Simulation summary

silver metaborate (AgBO2) in No. 122 by PBE => volume 9.5 Å³/atom